At the r²SCAN ΔSCF level, a Sr-on-La substitution neighboring a Sr-on-La substitution (Sr_La–Sr_La) in rhombohedral perovskite LaAlO₃ (charge 0, atom: Sr with 12 O at 2.58 to 2.90 Å and 2 Al at 3.23 to 3.24 Å, part of the defect) (remark: such values missed their lab check, which had only other elements) shows a Sr 3d BE shift referenced to the strontium-on-lanthanum defect with charge -1 of 0.32 eV, a Sr 3d BE shift due to initial-state effects, relative to the Sr-on-La defect at q = -1 of 0.31 eV and a final-state component of the Sr 3d CLS (vs. Sr_La with q = -1) of 0.01 eV.
According to r²SCAN ΔSCF, a Pt-on-Ti substitution (Pt_Ti) in tetragonal SrTiO₃ in I4/mcm, No. 140 (charge 0, atom: Sr with 12 O at 2.65 to 2.88 Å and 1 Pt at 3.38 Å, 3.4 Å from the defect) (remark: such values missed their lab check, which had only other elements) has a Sr 3d core-level shift relative to the perfect crystal of 0.08 eV, an initial-state contribution to the Sr 3d core-level shift relative to the perfect crystal of 0.08 eV and a screening contribution to the Sr 3d binding-energy shift with respect to the pristine crystal of 0.00 eV.